DFT-r2SCAN run on SrBe3P3 [Pm-3n] finished: E_form = -0.6 eV/atom
DFT-PBEsol run on LaIr₂Ge₂ [I4/mmm] finished: density = 12.14 g/cc, D(E_F) = 0.38 per eV per atom
r2SCAN, averaged at 300 K run on CsSn₂I₄Cl [I4/mcm] finished: average hole effective mass = 1.95 m0
DFT-r2SCAN run on Rb3Lu(PO4)2 [P-3m1] (remark: without LO-TO splitting) finished: highest-frequency Γ mode without LO–TO splitting = 1146 cm^-1
r2SCAN+rVV10 run on K₂PdI₂Br₄ [C2/m] finished: calculated energy band gap = 0.4 eV
r2SCAN+rVV10 run on CaSn₂F₆ [P1̄] finished: density = 4.52 g/cc, E_compound − E_competing phases = -8 meV per atom, cohesive energy of the solid = 4.67 eV/atom
r2SCAN+rVV10 run on LiEr3SiS7 [P63] finished: wavenumber of the lowest optical phonon at the Γ point = 47 cm^-1, highest Γ-point phonon frequency including LO–TO splitting = 570 cm^-1, average polar-mode frequency ⟨ω⟩ = 151 cm^-1
DFT-r2SCAN run on marcasite-type osmium diphosphide, temperature: 300 finished: r2SCAN-BTE phonon thermal conductivity at 300 K, maximised over all directions = 40.38 W/mK, r2SCAN-BTE orientationally averaged lattice thermal conductivity at 300 K in the isotopically pure limit = 39.79 W/mK, τ_4ph⁻¹/τ_tot⁻¹ for heat-carrying modes (r2SCAN-BTE, T = 300 K) = 1 %, mean free path above which phonons carry half of the heat at 300 K (Boltzmann transport, r²SCAN) = 172.7 nm
DFT-r2SCAN run on ThZrPt [F4̄3m] finished: largest atomic magnetic moment = 0.53 μ_B, μ_0M_s = 0.00 T, spin polarization ratio at the Fermi energy (absolute value) = 0.0 %, ferromagnetic stabilization energy relative to the lowest competing magnetic order = -13 meV per magnetic atom
DFT-r2SCAN run on Ti₄MoB₂ [P2/m] finished: total magnetic moment per atom = 0.0 μB/atom
DFT-PBE run on Li₃InH [Pm3̄m] finished: total magnetic moment per atom = 0.0 μB/atom
DFT-HSE06 run on Li₂Sr₅O₅ [R3m] finished: E_g (HSE06) = 0.00 eV
DFT-r2SCAN run on barium copper tin sulfide [P3₁21] finished: volume per atom = 23 Å³ per atom
vdW-DF3-opt2 run on Li₄AgH₃ [I4mm] finished: volume per atom = 10 Å³ per atom
r2SCAN+rVV10 run on ZnAl₂GeP₄ [P222₁] finished: density = 3.27 g/cc, cohesive energy of the solid = 3.92 eV/atom
DD-r2SCANH run on sodium calcium orthosilicate [P2₁3] finished: calculated energy band gap = 7.3 eV